[r2SCAN] trigonal Sc2CoCuSn2 [No. 156]: D_calc = 6.60 g/cm³, E_hull (compound itself excluded from the hull) = 37 meV/atom, cohesive energy = 4.37 eV per atom, density of states at the Fermi level = 0.46 per eV per atom